Simulation summary

1. junction of face-centered cubic copper (111) with LaSi2(100) in the ThSi2 structure, bottom-to-top order, 22:2 surface-cell match, maximum strain 2.5%, 12° twist between close-packed rows of successive crystals: PBEsol + Landauer transport (remark: the same calculation in r2SCAN missed its lab check on sharp joins of pure metals; an idealized interface) specific resistance 1.42 fΩ m², mean electron reflection probability (incident from the lower Cu) 68.4 %, mean electron reflection probability (incident from the upper LaSi2) 31.5 %, Landauer conductance per area 0.3526 ×10¹⁵ S/m²
2. a-Al2O3 with a surface OH coverage of 7.2 per nm², Mo(CO)6 adsorbed on a full inhibitor layer of hexafluoroacetylacetone (enol) (bound by Hhfac + OH* → C5HO2F6* + H2O; 2.7 per nm²), 1.11 nm² slab cell, gas phase at 10 Pa: transition-state theory on HSE06-D3(BJ)//r²SCAN+rVV10 (remark: not checked against measurements; one patch of a glass that a learned potential made; the slab has a lower form; with estimated vibrations) log10 of the equilibrium fractional coverage by the intact molecule, ignoring reactions (250 °C) -9.1
3. InGaZnO4 (P2/m), Mg on Zn's site next to interstitial O, Ga and Zn ordered in rows, charge -2: r2SCAN (remark: such values missed their lab check) initial-state O 1s binding-energy shift from the perfect crystal (one atom 1.1 Å from the defect's centre) -2.25 eV, initial-state O 1s binding-energy shift from the perfect crystal (one atom 2.0 Å from the defect's centre, the lower in value of 2 sorts there) -1.69 eV, initial-state O 1s binding-energy shift from the perfect crystal (one atom 2.0 Å from the defect's centre, the higher in value of 2 sorts there) -1.27 eV, initial-state O 1s binding-energy shift from the perfect crystal (one atom 2.1 Å from the defect's centre) -1.16 eV, initial-state O 1s binding-energy shift from the perfect crystal (one atom 2.9 Å from the defect's centre) -1.09 eV, initial-state O 1s binding-energy shift from the perfect crystal (one atom 3.0 Å from the defect's centre) -1.11 eV
4. an isolated pair of neutral He and Ar atoms, lowest electronic state found, spin-unrestricted: scalar-relativistic r²SCAN (remark: spin-contaminated, so the true ground state's may differ) net number of unpaired spins (0.07 Å apart) 0.00, net number of unpaired spins (0.1 Å apart) 0.00, net number of unpaired spins (0.125 Å apart) 0.00, net number of unpaired spins (0.8 Å apart) 0.00
5. diamond cubic elemental silicon, Au–H defect pair (Au_Si–H_i), charge -2, C3v symmetry, local vibrational mode: the only one, mainly a stretch of Au-H: r2SCAN anharmonic fundamental wavenumber (along this mode alone) 1836 cm-1, anharmonic first-overtone wavenumber 3564 cm-1, anharmonic fundamental wavenumber (with D in place of H) 1323 cm-1, anharmonic H/D wavenumber ratio 1.387, anharmonic change of the wavenumber (from the harmonic one) -5.4 %
6. reaction Ru(cymene)(tmm)* → Ru(cyclo[C(CH(CH3)2)CHCHC(CH2)CHCH])(tmm)* + H* on Ru(0001) precovered with 5.0 H per nm², 1.59 nm² cell, cymene: p-cymene, tmm: trimethylenemethane: r²SCAN+rVV10//rev-vdW-DF2 (remark: the same calculation in rev-vdW-DF2 missed its lab check on clean surfaces' barriers; the search may have missed a lower arrangement of the layer; any barrier to entering the layer is left out) energy of the transition state relative to the gas-phase reactant -1.83 eV
7. the second transition state in the aqueous oxidation of the Ge-Si bond of GeH3-SiH3 (a cluster model of SiGe) by H2O2, 3 further explicit waters, etchant at 1 mol/L, multistep oxidation; at this point: Ge-O forms, Ge-Si breaks, O-O breaks and H transfer: ωB97M-V/SMD//B3LYP-D4 Ge-Si Wiberg bond order (bond to the leaving group) 0.73, intrinsic atomic orbital charge on the central Ge 0.15 e, intrinsic atomic orbital charge on the leaving Si 0.68 e, Ge-O Wiberg bond order (forming bond) 0.16
8. a-SiO2 with a surface OH coverage of 4.1 per nm², reaction [C6H4N3]* + HfCl4 → Cl* + [C6H4N3]HfCl3 at a full inhibitor layer of benzotriazole (bound by benzotriazole + OH* → C6H4N3* + H2O; 2.1 per nm²), simulation cell cross-section 1.45 nm²: HSE06-D3(BJ)//r²SCAN+rVV10 (remark: not checked against measurements; one patch of a glass that a learned potential made; the slab has a lower form) reaction energy (from the separated reactants to the adsorbed products) -0.29 eV, reaction energy (from the separated reactants to the separated products) 0.65 eV
9. aqueous cleavage of the Sb-O bond of Sb(OH)2-OSb(OH)2 (a cluster model of the native oxide of a III-V compound of Sb) by HCl, 3 additional explicit water molecules, 1 M preassociated etchant, associative pathway: ωB97M-V/C-PCM//B3LYP-D4 (remark: this method missed its lab check; in ωB97M-V/SMD it lies below a neighboring minimum, so is no barrier from that side) Gibbs energy of the first transition state relative to the separated reactants (Sb-Cl forms and H transfer, 25 °C) 3.4 kJ/mol
10. 3C-carborundum, Li on the C site (Li_C), charge state +3, Li relaxed off-center, resembling an interstitial–vacancy pair: HSE06 (remark: from a small supercell, whose images affect the defect strongly) on-site force constant of Li (softest direction) 8.9 eV/Å², on-site force constant of Li (intermediate direction) 13.1 eV/Å², on-site force constant of Li (stiffest direction) 13.1 eV/Å²
11. dissociation of WOF2 into WOF and F in the gas phase: CCSD(T)//ωB97X-D3(BJ) (remark: not checked against measurements) bond dissociation energy at 0 K 6.12 eV
12. isolated Na⁰–Pb⁰ atom pair, head-on impact, CM-frame energies, lowest electronic state obtained: scalar-relativistic PBE0 (remark: not checked against measurements; lacks spin-orbit coupling, which matters here) distance of closest approach (at 1 eV) 2.105 Å, distance of closest approach (at 3 eV) 1.915 Å, distance of closest approach (at 10 eV) 1.618 Å, distance of closest approach (at 30 eV) 1.329 Å, distance of closest approach (at 100 eV) 1.042 Å
13. Y-doped m-HfO2 (P21/c), 18.8 cat% Y, with 4.69% compensating O vacancies, fully relaxed Hf26Y6O61 supercell, one special quasi-random structure: r²SCAN+rVV10 (remark: not checked against measurements; the polar phase is strongly distorted) energy relative to the polar Pca21 phase 0.6 meV per formula unit
14. a shorted capacitor of tetragonal (P4mm) PbTiO3 (001) between Pt(001) electrodes, 17 cation planes thick, ending in TiO2, fcc Pt strained to fit the film, abrupt single-domain model, with Nb in place of all the outermost cations at its top interface, polarized toward the top interface: TASK on r²SCAN+rVV10 geometries (remark: not checked against measurements) out-of-plane electric field in the film (negative if it opposes the polarization) -0.5 MV/cm
15. interstitial O in non-crystalline Ga-Zn oxide of metal ratio Ga:Zn = 1:5, at a site where it rests at charge 0 as a peroxide ion, with O bonded to Zn at 2.03 Å, Zn at 2.04 Å, Zn at 2.06 Å, and O bonded to Zn at 1.93 Å, Zn at 2.10 Å, Fermi level at the conduction band minimum, against ½O2: HSE06 (relaxed in HSE06) (remark: a learned potential made the glass; not checked against measurements, and a related check on crystals missed; one site in one model) formation energy (charge 0) 0.63 eV, formation energy (charge -1) -0.09 eV, formation energy (charge -2) -1.23 eV
16. interstitial O2 in an amorphous In–Ga–Zn oxide with atomic ratio In:Ga:Zn = 3:1:2, mean over sites next to voids: r2SCAN (remark: a learned potential made the glass; not checked against measurements, and a related check on crystals missed) effective correlation energy U 0.17 eV
17. the reaction cyclo[CH(SiCl)CHCHCHCH]* → cyclo[CH(Si)CHCHCHCH]* + Cl* on Ru/Si-terminated CsCl-type RuSi(110): optB88-vdW//rev-vdW-DF2 (remark: the same calculation in rev-vdW-DF2 missed its lab check) activation barrier from the adsorbed reactant 0.95 eV
18. elementary step SiICH3* → SiCH3* + I* on Si-terminated MoSi2(10-11) (hexagonal phase): RPBE//rev-vdW-DF2 (remark: not checked against measurements; the surface itself rearranges) reaction energy (each species adsorbed separately) -0.57 eV
19. Co/Ta(110) (single adatom), prior to any reaction with the substrate: RPBE (remark: the same calculation in r2SCAN+rVV10 missed its lab check) binding energy against the free atom (positive if bound) 4.37 eV
20. MgCu2-type SrAl2, r2SCAN-relaxed structure: PBEsol + Boltzmann transport with a constant mean free path (remark: not checked against measurements) transverse orbital magnetoresistance Δρ/ρ (averaged over three axes, with field times mean free path at 100 T nm) 1.4 %, transverse orbital magnetoresistance Δρ/ρ (averaged over three axes, with field times mean free path at 1000 T nm) 45 %, longitudinal orbital magnetoresistance Δρ/ρ (averaged over three axes, with field times mean free path at 100 T nm) 0.54 %, longitudinal orbital magnetoresistance Δρ/ρ (averaged over three axes, with field times mean free path at 1000 T nm) 11 %
21. bare Cu(111) slab, reaction Hf(NMe2)4 → Hf(NMe2)3* + NMe2* (Hf(NMe2)4 = tetrakis(dimethylamido)hafnium) at a full inhibitor layer of 1-hexyne (bound by BuCCH → C6H9* + ½ H2; 6.1 per nm²), simulation cell cross-section 1.48 nm²: optB88-vdW//r²SCAN+rVV10 (remark: not checked against measurements; a surface atom is drawn up, over an unknown barrier; from a constrained structure, not a true saddle; its electronic state is in doubt) transition-state energy (relative to the separated reactants) 3.23 eV, activation barrier (from the adsorbed state) 3.88 eV
22. atomic O adsorbed on hydroxylated monoclinic HfO2(-111), with 2.3 terminal OH, 2.3 bridging OH and 2.3 H2O per nm², coverage 0.76 per nm²: r²SCAN+rVV10 net Bader charge on the adsorbate -0.64 e, vacuum level shift on adsorption 0.04 eV, magnitude of the adsorbate's Hirshfeld spin moment 0.00 μB
23. one Mg atom on free-standing monolayer h-BN with a single B vacancy, at the transition state for passing through: r²SCAN+rVV10 distance from the sheet's mid-plane 0.00 Å, Bader charge of Mg 1.68 e, Hirshfeld moment of Mg 0.04 μB, net spin moment 1 μB, shortest Mg-N distance 1.84 Å, deformation energy of the sheet 0.91 eV
24. reaction AlH* → Al* + H* on Al-terminated γ-TiAl(110): rev-vdW-DF2 (remark: this method missed its lab check) activation barrier from the adsorbed reactant 0.98 eV